Computed values

| Compound | Symmetry | System | Theory | Remark | Result | observed |
|---|---|---|---|---|---|---|
| β-MoMgO₄ | - | In_Mo center (site 1 of 2), site fraction 1/4 | r2SCAN meta-GGA | doubtful: it includes the strain energy of another functional's geometry | ΔE_sub 9.60 eV | - |
| ordered Mg₀.₂Cd₀.₂Zn₀.₆O | Cm | neutral V_Zn center (site 2 of 3), supercell of 30 atoms | SCAN | - | computed maximum gap around the Fermi energy 1.245 eV; computed E_gap (HOMO-LUMO) 0.000 eV | - |
| Ru3PtGeSi3 | P4mm | (110) surface, 10.6 Å film | HSE06 hybrid DFT | doubtful: it includes the strain energy of another functional's geometry | surface energy γ 0.94 J/m^2 | - |
| ordered Hf₀.₅Zr₀.₅IrW | Imm2 | - | MS-B86bl | - | density of states within about 0.4 eV of the Fermi energy 0.851 states/eV per atom | - |
| NbHfN₂ | P-6m2 | - | r2SCAN meta-GGA | - | density of states within about 0.4 eV of the Fermi energy 0.287 states/eV per atom | - |
| In₂Se₅ | C2/m | - | rev-vdW-DF2 | - | cell volume per atom 27.4 Å³/atom | - |
| YB₄ | P4/mbm | - | optB88-vdW | - | computed electronic band gap 0.00 eV | band gap 0 eV (tetragonal, a metal, no gap) |
| AgBa₂LiP₂ | P-6m2 | Pd_Li center, site fraction 1/4 | AM05 | doubtful | total spin magnetic moment of the cell 0.001 μ_B; max. atomic spin moment m_s 0.000 μ_B | - |
| Ni3O4 | Cmmm | neutral O vacancy (5-fold site), 28-atom cell | HSE06 hybrid DFT | - | total spin magnetic moment of the cell 16 μ_B; max. atomic spin moment m_s 1.756 μ_B | - |
| Pt₅Ru | P4/mmm | (101) face, 8.0 Å thick film | PET-OMAD-S (machine-learned potential) | - | surface energy γ 2.21 J/m^2 | - |
| InAu | P6₃/mmc | (10-10) face, 7.4 Å thick film | DFT-LDA | - | vacuum work function 4.03 eV | - |
| ordered Cd₀.₅Hg₀.₅S₀.₅Te₀.₅ | R3m | neutral V_Te center (next to 3 Cd and 1 Hg), 32-atom cell, chemical potentials of the pure elements | OFR2 | doubtful: it includes the strain energy of another functional's geometry | defect formation energy 1.59 eV | - |
| ordered In₀.₇₅Al₀.₂₅Sb | P3m1 | (11-20) face, 11.3 Å thick film | HSE06 hybrid DFT | - | conduction band minimum below the vacuum level 3.65 eV | - |
| SnHfS₂Te₂ | P2/m | sheet, layer count 2 | rev-vdW-DF2 | - | cleavage energy E_cl 0.29 J/m^2 | - |
| TiSi2 | P3212 | As substituting for Ti, 1 in 9 | HSE06 hybrid DFT | - | density of states within about 0.4 eV of the Fermi energy 0.312 states/eV per atom | - |
| Y5Bi4S | I4/m | - | PET-OMAD-S (machine-learned potential) | - | formation energy from the elements -1.16 eV atom⁻¹ | - |
| CuYBaSe₃ | P2₁/m | (010) face, 6.1 Å thick film | HSE06 hybrid DFT | - | mean NN distance 2.629 Å; film thickness measured between the outermost atomic centers 5.231 Å; shortest interatomic distance d_min 2.367 Å | - |
| HgAg₂GeS₃Se | Cm | (010) face, 11.9 Å thick film | rMS-RPBEl | - | computed electronic band gap 1.10 eV | - |
| CuNi₃Fe₂ | P4/mmm | (110) face, 10.5 Å thick film | r2SCAN meta-GGA | - | mean NN distance 2.451 Å; film thickness measured between the outermost atomic centers 9.021 Å; shortest interatomic distance d_min 2.408 Å | - |
| ZnO | I4/m | (110) face, 11.6 Å thick film | r2SCAN meta-GGA | - | surface energy γ 0.58 J/m^2 | - |
| Ga₂PdPtCa | P4/nmm | (100) face, 6.1 Å thick film | HISS | doubtful: it includes the strain energy of another functional's geometry | surface energy γ 1.07 J/m^2 | - |
| ordered Cd₀.₆₂₅Zn₀.₃₇₅Se | Cm | neutral V_Zn center (site 2 of 3), supercell of 32 atoms | GGA-PBEsol | - | computed maximum gap around the Fermi energy 0.744 eV; computed E_gap (HOMO-LUMO) 0.000 eV | - |
| ZrTiSe4 | P2/m | Sn substituting for Se (next to 1 Ti and 2 Zr), 1 in 16 | rVV10 | - | density of states within about 0.4 eV of the Fermi energy 0.565 states/eV per atom | - |
| Ni₈Fe₄Y | C2/m | neutral Fe_Ni center (14-fold site), supercell of 26 atoms | GGA-PBEsol | doubtful: it relaxed to a cell whose proportions differ from the given one's by over 8% | density of states within about 0.4 eV of the Fermi energy 1.064 states/eV per atom; DOS spin polarization near E_F -43.67 %; total spin magnetic moment of the cell 28.35 μ_B; max. atomic spin moment m_s 2.641 μ_B | - |
| Zn₄RhY | F-43m | - | SOGGA | - | cell volume per atom 15.0 Å³/atom | - |
| AgPt₃La₄ | Pmm2 | Zn_Ag center, site fraction 1/4 | r²SCAN+D3(BJ)-ATM | doubtful: it includes the strain energy of another functional's geometry | ΔE_sub -0.10 eV | - |
| Sc₆SiSe₅ | - | (010) film, roughly 12 Å in thickness, corresponding to a {110} face of the cubic parent | HSE06 hybrid DFT | - | vacuum work function 2.87 eV | - |
| Si | P2₁/m | C_Si center (site 6 of 9), site fraction 1/36 | DFT-LDA | doubtful: it includes the strain energy of another functional's geometry | ΔE_sub 1.68 eV | - |
| SnCd₃Se₄ | I-42m | (100) face, 9.4 Å thick film | GGA-PBEsol | - | surface energy γ 0.65 J/m^2 | - |
| PtRh₃ | I4/mmm | (100) face, 7.6 Å thick film | HISS | - | vacuum work function 5.53 eV | - |
| Cu₄Ag₅ | Fmm2 | (010) face, 17.6 Å thick film | r2SCAN meta-GGA | - | vacuum work function 4.28 eV | - |
| CuUSb₂ | P4/nmm | (101) face, 3.9 Å thick film | PBEsol+SOC | - | surface energy γ 1.10 J/m^2 | - |